TASK predicts that V_O near the a-HfO₂/a-SiO₂ interface (at a depth of 3.1 Å in amorphous SiO₂ from interface 1, 2-fold coordinated by Si) (remark: one site in one model; a metastable level in HSE06; the same calculation in HSE06 missed its lab check) has a +2/+1 trap level above the valence band edge of amorphous HfO₂ of 2.42 eV and a +1/0 trap level above the valence band edge of amorphous HfO₂ of 2.38 eV.
r²SCAN + T-matrix and Boltzmann transport predicts that a S atom occupying a N lattice site (SN) in wurtzite GaN (charge state +1, free-carrier scattering neglected, defect concentration 1 × 10²⁰ cm⁻³, directionally averaged) (remark: this method missed its lab check on dopants that give free carriers; the defect's scattering is probably a little low) has a phonon thermal conductivity at 200 K of 252 W m⁻¹ K⁻¹, a phonon thermal conductivity at 400 K of 121 W m⁻¹ K⁻¹ and a phonon thermal conductivity at 600 K of 82.3 W m⁻¹ K⁻¹.
optB88-vdW//rev-vdW-DF2 predicts that the CHCCCH adsorbate on Ru(101̄5) (remark: the same calculation in rev-vdW-DF2 missed its lab check) has an adsorption energy ΔE_ads (exothermic negative) of -4.64 eV and an E_f (vs. CH₄(g), H₂(g)) of 4.07 eV.
rev-vdW-DF2 predicts that the splitting of Al(C₂H₅)I* into AlI* and C₂H₅* on the Al₃Ta(110) surface with aluminum as the outermost layer (remark: this method puts whole depositions too far uphill; the surface itself rearranges) has a reaction energy with each species adsorbed separately of 0.55 eV.
r²SCAN+rVV10 gives NH₂/NH-bearing a-Si₃N₄ + 3.4 HF(ads)/nm² in a rearranged geometry (surface area of 1.16 nm² per cell) (remark: a rebuilt layer, which a real surface needn't reach; from a provisional projection; one patch of a glass that a learned potential made) a ⟨ICOHP⟩ of intact N–Si back bonds before modification (lifted surface N bearing 1 added H) of -7.52 eV and a ⟨ICOHP⟩ of intact N–Si back bonds after modification (lifted surface N carrying 1 added H) of -8.54 eV.
LAK on r²SCAN geometries predicts that an In atom (bonded to 5 O; 3.96 Å from the defect) at interstitial H (charge +1; as a hydroxyl; nearest metals Zn at 2.4 Å, Zn at 2.4 Å, In at 2.7 Å, In at 2.7 Å and In at 2.7 Å) in low-density a-InGaZnO₄ model with ρ = 5.24 g·cm⁻³ (remark: such values missed their lab check, which had only other elements; a learned potential made the glass) has a ¹¹⁵In quadrupole coupling C_Q (eQV_zz/h) of 265 MHz.
transition-state theory with Eckart tunneling on ωB97M-V//ωB97X-D3(BJ) gives the gas-phase formation of BHBr₂ and SiH₃SiH₂Br from BBr₃ and Si₂H₆ via ligand exchange (remark: not checked against measurements) a log₁₀ of the second-order rate constant (cm³ molecule⁻¹ s⁻¹) in the infinite-pressure limit at 100 °C of -25.1, a log₁₀ of the second-order rate constant (cm³ molecule⁻¹ s⁻¹) in the infinite-pressure limit at 200 °C of -22.8, a log₁₀ of the second-order rate constant (cm³ molecule⁻¹ s⁻¹) in the infinite-pressure limit at 300 °C of -21.3 and a log₁₀ of the second-order rate constant (cm³ molecule⁻¹ s⁻¹) in the infinite-pressure limit at 400 °C of -20.2.
HISS predicts that a near-interface O vacancy with 2 incorporated H atoms in an amorphous Al₂O₃/bixbyite In₂O₃(001) stack (z = 1.2 Å into amorphous Al₂O₃, with z = 0 at interface 1) (remark: one site in one model; a lower structure may be missing; the passivant doesn't stay bonded at the defect; includes a wider rearrangement of the stack; its depth differs with its charge; not checked against measurements) has a binding energy (positive if bound) relative to 2 free H atoms (Fermi level at the VBM of bixbyite In2O3) of 11.34 eV and a binding energy (positive if bound) relative to 2 free H atoms (Fermi level at mid-gap of bixbyite In2O3) of 7.79 eV.
r²SCAN+rVV10 gives Ga-doped antipolar orthorhombic Pbca Hf₀.₅Zr₀.₅O₂ with 6.25% Ga on the cation sites and 1.56% charge-compensating O vacancies on the O sites (-2% biaxial strain relative to the polar phase's (001) plane, lowest-energy orientation for this phase, one Hf₁₅Zr₁₅Ga₂O₆₃ SQS cell) a mean net Bader charge of Ga of 2.00 e, a mean net Bader charge of Hf of 2.73 e, a mean net Bader charge of Zr of 2.68 e and a mean net Bader charge of O of -1.35 e.
HSE06 on r²SCAN geometries gives an O atom (bonded to 1 In, 1 Ga and 2 Zn; 3.43 Å from the defect) at interstitial H (charge -1; as a hydroxyl; nearest metals Zn at 2.4 Å, Zn at 2.4 Å, Zn at 2.6 Å, Zn at 2.7 Å and In at 2.7 Å) in a-In–Ga–Zn–O with cation ratio In:Ga:Zn = 1:3:6 (remark: such values missed their lab check; a learned potential made the glass; it may ionize in a larger cell; metals trap two of the electrons, and in HSE06 such forms are almost never as stable as charge +1) an electric quadrupole coupling constant C_Q of the O-17 nucleus of -2.14 MHz.
transition-state theory on r²SCAN+rVV10 predicts that the reaction O-H* + RuCpEt(CO)2 → O-RuEt(CO)2* + CpH (RuCpEt(CO)2 = dicarbonyl(cyclopentadienyl)(ethyl)ruthenium) on amorphous SiO₂ surface with an OH density of 4.1 nm⁻² (at a gas pressure of 10 Pa, in a 1.45 nm² simulation cell) (remark: this method missed its lab check on sticking probabilities; one patch of a glass that a learned potential made; the adsorbed and transition states count from slightly different forms of the surface; the reference surface relaxed to a lower form; the slab has a lower form; with estimated vibrations) has a log₁₀ of the Arrhenius prefactor for the surface reaction starting from the adsorbed state, in s⁻¹, at 250 °C of 13.2 and a log k (base 10, k in s⁻¹) for the surface reaction from the adsorbed state at 250 °C of -0.3.
PBEsol on rescaled r²SCAN geometries (VASP) gives Bi substituting for Sb at an intrinsic stacking fault (ISF) on (111) in InSb (space group F4̄3m) (charge state 0) (remark: not checked against measurements) a segregation energy at the site closest to the fault plane (negative = bound) of -0.002 eV and a ΔE_seg (most favorable site near the fault, negative = segregation favored) of -0.005 eV.
ωB97M-V//ωB97X-D3(BJ) predicts that the gas-phase dissociative ionization e⁻ + OsOCl4 → OsOCl3⁺ + Cl + 2 e⁻ (remark: not checked against measurements) has a 0 K thermochemical threshold energy of 11.66 eV.
ωB97X-D3(BJ) gives gaseous CrOBr3 (name: tribromooxochromium) a minimum Br atomic spin population (Hirshfeld) of 0.02 and a highest Br Hirshfeld spin population of 0.06.
LC-ωPBE-D3(BJ)/SMD//B3LYP-D4 gives the aqueous Si(OH)₃-OSi(OH)₃ + HF₂⁻ reaction (Si–O cleavage, SiO₂ cluster model) (no further explicit waters, etchant at 1 mol/L, associative path) (remark: this method missed its lab check; the change with temperature is unreliable; with so few waters the separated reactants lie too high, so the etchant seems too reactive) a per-bond log10 TST rate (rate in s⁻¹) for 1 M etchant at T = 80 °C of 6.1.
GGA-PBEsol predicts that the (212) twin boundary in rutile TiO2 (remark: not checked against measurements; may depend on the cell's size) has an excess energy of the grain boundary per unit area of 0.710 J/m².
PBE0-D3(BJ)//ωB97X-D3(BJ) gives the gas-phase oxidative addition Ru(chd)(CO)2 + SiH4 → RuH(SiH3)(chd)(CO)2 (chd: 1,3-cyclohexadiene) (remark: the same calculation in ωB97M-V missed its lab check on transition metals' reaction enthalpies; the bond is only partly broken in the product) a ΔH_rxn at 298 K of -110.9 kJ/mol.
ωB97M(2)//PBE0-D3(BJ) predicts that the gas-phase reaction Ti(SiMe3)(OMe)3 → Ti(OMe)3 + SiMe3 (remark: not checked against measurements) has a bond dissociation enthalpy, ΔH_298 of 202.7 kJ/mol.
RPBE//rev-vdW-DF2 predicts that loss of one H atom from adsorbed CH₃CH(CH₃)NCHCH₃ to the surface, forming CH₃CH(CH₃)NCCH₃* and H*, on Al-terminated CuAl₂(001) (θ phase) has an activation barrier relative to the adsorbed reactant of 0.97 eV and a TS energy vs. gas-phase reactant of 0.11 eV.
LAK + Landauer transport predicts that the fcc Al(111) / 7 atomic planes of Ta-terminated rock-salt TaN(111) / fcc Al(111) junction (listed from the bottom up, matched at 16:13:16 surface cells, strained by up to 0.5%, each crystal's close-packed rows turned from the last one's by 14° then 14°, the two leads aligned) (remark: the same calculation in r2SCAN missed its lab check on sharp joins of pure metals; an idealized interface; a lower structure may exist) has a specific resistance of 3.06 fΩ m², an average probability of electron reflection of 81.0 % and a Landauer conductance divided by cross-sectional area of 0.2644 ×10¹⁵ S/m².
r²SCAN+rVV10 gives single Pb atom on suspended single-layer 1H-MoSe₂ with one V_Se in the top face (remark: not checked against measurements) a top-to-bottom penetration barrier (E_b) from the as-landed adsorbed state of 6.55 eV and a bottom-to-top penetration barrier (E_b) from the as-landed adsorbed state of 4.44 eV.
ωB97X-D3(BJ) predicts that gaseous Ru(C2Me2)(CO)3⁻ (doublet, anion of: (2-butyne)tricarbonylruthenium) has a distance from the Ru centre to the nearest ligand C atom of 1.884 Å, a maximum Ru–C distance (central atom to ligand) of 2.079 Å, a minimum bond angle θ(C–Ru–C) of 98 degrees, a largest C–Ru–C bond angle of 103 degrees, a smallest C-Ru-C2Me2 angle of 111 degrees and a largest C-Ru-C2Me2 angle of 122 degrees.
PBE0-D3(BJ)//ωB97X-D3(BJ) predicts that gaseous Nb(NMe2)3⁻ (quartet, anion of: tris(dimethylamido)niobium) (remark: a ground state's spin is unsure) has a ΔE_el(quartet → doublet) of 0.18 eV.
HSE06 on r²SCAN geometries gives an In atom (with a share of the trapped electrons; neighbours O at 2.12, 2.13, 2.13 and 2.14 Å; nearest metal In at 2.89 Å; 2.88 Å from the defect) at interstitial H (charge -1; as a hydroxyl; nearest metals Zn at 2.4 Å, Zn at 2.4 Å, Ga at 2.5 Å, Zn at 2.6 Å and Ga at 2.8 Å) in a-In–Ga–Zn–O with cation ratio In:Ga:Zn = 4:2:3 (remark: such values missed their lab check, which had only other elements; a learned potential made the glass; it may ionize in a larger cell; metals trap two of the electrons, and in HSE06 such forms are almost never as stable as charge +1) a ¹¹⁵In quadrupole coupling C_Q (eQV_zz/h) of 234 MHz and a η (EFG) of 0.53.
optB88-vdW//rev-vdW-DF2 gives Mo(NH)(PF₃)₃* dissociation to MoN(PF₃)₃* and H* on the Mo/N termination of β-Mo₂N(001) (remark: this method puts whole depositions too far uphill; the program warned about an electronic state) a reaction energy with each species adsorbed separately of 0.34 eV.
rev-vdW-DF2 predicts that an adlayer of NO on Al/Ir-terminated IrAl(110) (1.02 nm² cell) (remark: lies above a mixture of thinner and denser layers in rev-vdW-DF2) has an electron work function at a surface coverage of 8.8 nm⁻² of 5.57 eV and an average Bader charge per adsorbate at a coverage of 8.8 nm⁻² of -0.71 e.
r²SCAN predicts that the 12 non-hydroxyl O atoms (those within 4 Å of the defect) at interstitial H (charge +1; as a hydroxyl; nearest metals Zn at 2.5 Å, Zn at 2.5 Å, In at 2.7 Å, Zn at 2.7 Å and In at 3.0 Å) in a-In–Ga–Zn–O with cation ratio In:Ga:Zn = 2:1:3 (remark: not checked against measurements; a learned potential made the glass; without the cell's charged background, about 0.2 eV higher per unit of positive charge) has a mean O 1s ΔBE (initial state, same atoms, defective minus defect-free) of -0.02 eV.
B2GP-PLYP-D3(BJ)//ωB97X-D3(BJ) predicts that the gas-phase ion-pair formation e⁻ + CH2FO → CH2F⁺ + O⁻ + e⁻ (parent molecule: fluoromethoxy radical) (remark: not checked against measurements) has a 0 K thermochemical threshold energy of 11.87 eV.
ωB97M-V/SMD//B3LYP-D4 with 12 explicit outer waters plus a DLPNO-CCSD(T) correction found without them predicts that the acid dissociation [SbF(OH)₂(H₂O)] ⇌ [SbF(OH)₃]⁻ + H⁺ in water (remark: the same calculation in ωB97M-V/SMD missed its lab check; the method's mean absolute error on like measurements is 1.9 log units) has an acidity constant pK_a at 25 °C of 7.7.
r²SCAN gives the Σ31 (651)[-111] symmetric tilt grain boundary in fcc Ir a largest interstitial void radius, measured to the nearest nucleus of 2.17 Å.
HSE gives Zn on Si's site next to interstitial Fe in diamond cubic Si (space group Fd-3m) (charge -1, spin 3/2, about C3v symmetry, nucleus: Zn with 4 Si at 2.29 to 2.42 Å and 1 Fe at 2.46 Å, part of the defect, 2.46 Å from the atom with the most spin) a zinc-67 nuclear quadrupole coupling constant (NQCC) of -22.9 MHz, a quadrupole asymmetry parameter of 0.00, a site spin magnetisation (Voronoi-cell integration) of 0.032 electrons, a s-projected spin magnetization within the atom's PAW sphere of -0.002 electrons, an integrated p spin density inside the atomic PAW sphere of 0.012 electrons and a d-orbital spin population in the atom's PAW sphere of 0.002 electrons.
r²SCAN+rVV10 gives wurtzite GaN with Zn on 12.5% of the cation sites and compensating vacancies on 4.17% of the N sites (stress-free, one quasi-random Ga42Zn6N46 cell, lowest unconstrained path found for polarization reversal in 48 formula units) a V‡ per cation site of 23.58 Å3, a transition-state c/a ratio of 1.645 and a calculated E_g (at the transition state) of 0.78 eV.